Computed values

HSE06@PBE predicts that monoclinic Sn3S4Se2 [#8] (under biaxial strain of -0.75% in the (001) plane) has a calculated band gap of 1.54 eV.
PET-OMat-S (machine-learned potential) gives orthorhombic HfTaTi2Si4 [#47] a lowest optical phonon at the zone centre (negative if imaginary) of -61.86 cm⁻¹.
PET-OMAD-S (machine-learned potential) predicts that orthorhombic Zr2PtNi [#38] (under biaxial strain of +0.75% in the (001) plane) has an energy relative to the unstrained cell of 1.111 meV/atom and a mean in-plane stress, positive in tension of 1.322 GPa.
r2SCAN meta-GGA gives orthorhombic LiCuO [#63] (remark: doubtful: it includes the strain energy of another functional's geometry) an energy relative to the Cmme structure of -47.28 meV/atom.